HfMoSn2Se8 (C2/m), -2.25% biaxial strain in the (010) plane | rev-vdW-DF2 | net magnetic moment 0.02 μB/atom
AlB2-type chromium diboride | vdW-DF-cx | net magnetic moment 0.22 μB/atom
Mn2Fe3Pt2Co (#25) | HISS (remark: doubtful: the cell isn't fully relaxed) | net magnetic moment 2.66 μB/atom
MnCo2In3 (P4/mmm) | LDA | net magnetic moment 0.41 μB/atom
Mn2GeBr6 (C2/m) | r2SCAN+rVV10 | net magnetic moment 1.11 μB/atom
IrCo5Ag2 (#38) | HSE12 | net magnetic moment 1.47 μB/atom
Fe5Co6In (#71) | GGA-PBEsol | net magnetic moment 1.94 μB/atom
ScMn2B6 (Immm), spins ferromagnetic | GGA-PBEsol | net magnetic moment 0.11 μB/atom
Pd12CoSn3 (#123) | r²SCAN | net magnetic moment 0.21 μB/atom
HfFeH (Pmma) | HSE | net magnetic moment 0.33 μB/atom
URh2Si2 (#69), (110) in-plane biaxial strain of +1.5% | HSE | net magnetic moment 0.00 μB/atom
GdCoPbSi2 (Fmm2) | HISS | net magnetic moment 1.40 μB/atom